{"compound": "trigonal indium tin antimonide InSnSb(11-20)", "space_group": "P3m1", "system": "10.7-Å-thick slab", "method": "HISS+SOC", "vacuum work function [eV]": 4.2}
{"compound": "YNiP2", "space_group": "I-4m2", "system": "(100) surface, 9.4 Å film", "method": "r2SCAN", "vacuum work function [eV]": 3.9}